DFT results

Calculations on gaseous GaCl2Br (name: bromodichlorogallium) with ωB97M-V//ωB97X-D3(BJ) (remark: not checked against measurements) yield an adiabatic ionization energy (AIE) of 10.81 eV, a VEA of 0.54 eV, an adiabatic electron affinity of 1.96 eV and a VDE (anion) of 3.22 eV.